Calculated properties

## cubic double perovskite Ba$_{2}$CaMoO$_{6}$
r2SCAN+rVV10 results
calculated Kane energy parameter of the lowest vertical band-to-band transition: 0.00 eV

## gold sesquioxide (space group Fdd2, orthorhombic)
DFT (r2SCAN) results
static dielectric constant κ: 9.1